First-principles data

1. TbTe3 (space group Cmcm): r²SCAN+rVV10 Drude plasma energy ħΩ_p 6.01 eV, Fermi-surface rms average of vF 14.7 ×10⁵ m/s, ρλ 20.6 ×10⁻¹⁶ Ω m², lowest free-carrier plasma energy 0.60 eV, maximum plasma frequency 7.46 eV, ρλ product along the best axis 13.4 ×10⁻¹⁶ Ω m²
2. tetragonal Ag5Au (space group P4/mmm, tetragonal): r²SCAN Drude plasma energy ħΩ_p 8.53 eV, Fermi-surface rms average of vF 13.7 ×10⁵ m/s, ρλ 9.58 ×10⁻¹⁶ Ω m², lowest free-carrier plasma energy 8.24 eV, maximum plasma frequency 8.67 eV, ρλ product along the best axis 9.15 ×10⁻¹⁶ Ω m²
3. NiPt6Al2 (space group Fmmm): r²SCAN Drude plasma energy ħΩ_p 4.91 eV, Fermi-surface rms average of vF 4.92 ×10⁵ m/s, ρλ 11.2 ×10⁻¹⁶ Ω m², lowest free-carrier plasma energy 2.95 eV, maximum plasma frequency 5.79 eV, ρλ product along the best axis 8.27 ×10⁻¹⁶ Ω m²
4. orthorhombic CaMg4Ag2 (space group Cmmm, orthorhombic): r²SCAN Drude plasma energy ħΩ_p 6.53 eV, Fermi-surface rms average of vF 9.34 ×10⁵ m/s, ρλ 11.3 ×10⁻¹⁶ Ω m², lowest free-carrier plasma energy 6.06 eV, maximum plasma frequency 6.78 eV, ρλ product along the best axis 10.3 ×10⁻¹⁶ Ω m²
5. hexagonal Sc2CSe (space group P6_3/mmc, hexagonal): r²SCAN Drude plasma energy ħΩ_p 1.03 eV, Fermi-surface rms average of vF 3.55 ×10⁵ m/s, ρλ 172 ×10⁻¹⁶ Ω m², lowest free-carrier plasma energy 0.82 eV, maximum plasma frequency 1.12 eV, ρλ product along the best axis 149 ×10⁻¹⁶ Ω m²
6. orthorhombic Y2NiSb (space group Pnma, orthorhombic): r²SCAN Drude plasma energy ħΩ_p 1.93 eV, Fermi-surface rms average of vF 2.05 ×10⁵ m/s, ρλ 30.0 ×10⁻¹⁶ Ω m², lowest free-carrier plasma energy 1.73 eV, maximum plasma frequency 2.23 eV, ρλ product along the best axis 22.4 ×10⁻¹⁶ Ω m²
7. Ag3Au3Zn2 (space group Cmcm): r²SCAN Drude plasma energy ħΩ_p 6.58 eV, Fermi-surface rms average of vF 9.90 ×10⁵ m/s, ρλ 12.0 ×10⁻¹⁶ Ω m², lowest free-carrier plasma energy 6.21 eV, maximum plasma frequency 6.87 eV, ρλ product along the best axis 11.0 ×10⁻¹⁶ Ω m²
8. monoclinic Pd13Ga5 (space group C2/m, monoclinic): r²SCAN Drude plasma energy ħΩ_p 3.62 eV, Fermi-surface rms average of vF 5.66 ×10⁵ m/s, ρλ 22.4 ×10⁻¹⁶ Ω m², lowest free-carrier plasma energy 2.96 eV, maximum plasma frequency 4.09 eV, ρλ product along the best axis 18.2 ×10⁻¹⁶ Ω m²
9. PdAu5Zn8 (space group I-4): r²SCAN Drude plasma energy ħΩ_p 6.39 eV, Fermi-surface rms average of vF 9.44 ×10⁵ m/s, ρλ 12.0 ×10⁻¹⁶ Ω m², lowest free-carrier plasma energy 6.05 eV, maximum plasma frequency 6.55 eV, ρλ product along the best axis 11.5 ×10⁻¹⁶ Ω m²
10. tetragonal AgIn2Ga2 (space group P4/mbm, tetragonal): r²SCAN Drude plasma energy ħΩ_p 7.48 eV, Fermi-surface rms average of vF 10.8 ×10⁵ m/s, ρλ 10.2 ×10⁻¹⁶ Ω m², lowest free-carrier plasma energy 7.00 eV, maximum plasma frequency 8.36 eV, ρλ product along the best axis 8.30 ×10⁻¹⁶ Ω m²
11. LaAgAuAl2 (space group I-4m2): r²SCAN Drude plasma energy ħΩ_p 5.25 eV, Fermi-surface rms average of vF 6.47 ×10⁵ m/s, ρλ 12.5 ×10⁻¹⁶ Ω m², lowest free-carrier plasma energy 5.07 eV, maximum plasma frequency 5.59 eV, ρλ product along the best axis 10.8 ×10⁻¹⁶ Ω m²
12. orthorhombic Y6InS4 (space group Cmcm, orthorhombic): r²SCAN Drude plasma energy ħΩ_p 2.33 eV, Fermi-surface rms average of vF 3.39 ×10⁵ m/s, ρλ 33.8 ×10⁻¹⁶ Ω m², lowest free-carrier plasma energy 1.57 eV, maximum plasma frequency 2.68 eV, ρλ product along the best axis 26.6 ×10⁻¹⁶ Ω m²
13. monoclinic Zn (space group C2/m, monoclinic): r²SCAN Drude plasma energy ħΩ_p 8.60 eV, Fermi-surface rms average of vF 14.7 ×10⁵ m/s, ρλ 10.3 ×10⁻¹⁶ Ω m², lowest free-carrier plasma energy 8.11 eV, maximum plasma frequency 9.45 eV, ρλ product along the best axis 8.95 ×10⁻¹⁶ Ω m²; vs lab value: Zn (P63/mmc): plasma energy = 10 eV
14. YPt7Bi2P2 (space group I4/mmm): r²SCAN Drude plasma energy ħΩ_p 3.98 eV, Fermi-surface rms average of vF 6.50 ×10⁵ m/s, ρλ 21.6 ×10⁻¹⁶ Ω m², lowest free-carrier plasma energy 3.45 eV, maximum plasma frequency 4.21 eV, ρλ product along the best axis 19.6 ×10⁻¹⁶ Ω m²
15. monoclinic V11FeB8 (space group P2/m, monoclinic): r²SCAN Drude plasma energy ħΩ_p 3.06 eV, Fermi-surface rms average of vF 3.12 ×10⁵ m/s, ρλ 18.1 ×10⁻¹⁶ Ω m², lowest free-carrier plasma energy 2.53 eV, maximum plasma frequency 3.57 eV, ρλ product along the best axis 13.6 ×10⁻¹⁶ Ω m²
16. tetragonal HfTiRu2 (space group P4/mmm, tetragonal): r²SCAN Drude plasma energy ħΩ_p 4.28 eV, Fermi-surface rms average of vF 7.28 ×10⁵ m/s, ρλ 20.2 ×10⁻¹⁶ Ω m², lowest free-carrier plasma energy 4.23 eV, maximum plasma frequency 4.30 eV, ρλ product along the best axis 20.1 ×10⁻¹⁶ Ω m²
17. Y4Te5Se (space group C2/m): r²SCAN+rVV10 Drude plasma energy ħΩ_p 0.47 eV, Fermi-surface rms average of vF 2.21 ×10⁵ m/s, ρλ 532 ×10⁻¹⁶ Ω m², lowest free-carrier plasma energy 0.33 eV, maximum plasma frequency 0.53 eV, ρλ product along the best axis 427 ×10⁻¹⁶ Ω m²
18. cubic Cu3FeS4 (space group P-43m, cubic): r²SCAN Drude plasma energy ħΩ_p 1.56 eV, Fermi-surface rms average of vF 2.20 ×10⁵ m/s, ρλ 50.9 ×10⁻¹⁶ Ω m², spin polarisation of the current 100 %
19. MgHfPdZn (space group F-43m): r²SCAN Drude plasma energy ħΩ_p 4.59 eV, Fermi-surface rms average of vF 5.32 ×10⁵ m/s, ρλ 13.6 ×10⁻¹⁶ Ω m²
20. orthorhombic InGa2 (space group Imma, orthorhombic): r²SCAN Drude plasma energy ħΩ_p 8.03 eV, Fermi-surface rms average of vF 11.3 ×10⁵ m/s, ρλ 8.96 ×10⁻¹⁶ Ω m², lowest free-carrier plasma energy 7.86 eV, maximum plasma frequency 8.15 eV, ρλ product along the best axis 8.78 ×10⁻¹⁶ Ω m²
21. LaRh2B2C (space group I4/mmm): r²SCAN Drude plasma energy ħΩ_p 4.45 eV, Fermi-surface rms average of vF 5.54 ×10⁵ m/s, ρλ 14.5 ×10⁻¹⁶ Ω m², lowest free-carrier plasma energy 3.60 eV, maximum plasma frequency 4.81 eV, ρλ product along the best axis 12.6 ×10⁻¹⁶ Ω m²
22. cubic La3Mn4Si4 (space group I-43m, cubic): r²SCAN Drude plasma energy ħΩ_p 2.04 eV, Fermi-surface rms average of vF 2.67 ×10⁵ m/s, ρλ 33.6 ×10⁻¹⁶ Ω m²
23. tetragonal Pd2TiIn (space group P4/mmm, tetragonal): r²SCAN Drude plasma energy ħΩ_p 3.97 eV, Fermi-surface rms average of vF 4.57 ×10⁵ m/s, ρλ 16.8 ×10⁻¹⁶ Ω m², lowest free-carrier plasma energy 2.81 eV, maximum plasma frequency 4.44 eV, ρλ product along the best axis 13.8 ×10⁻¹⁶ Ω m²
24. monoclinic La8Ag2Au (space group C2/m, monoclinic): r²SCAN Drude plasma energy ħΩ_p 2.32 eV, Fermi-surface rms average of vF 2.61 ×10⁵ m/s, ρλ 26.0 ×10⁻¹⁶ Ω m², lowest free-carrier plasma energy 2.03 eV, maximum plasma frequency 2.64 eV, ρλ product along the best axis 21.9 ×10⁻¹⁶ Ω m²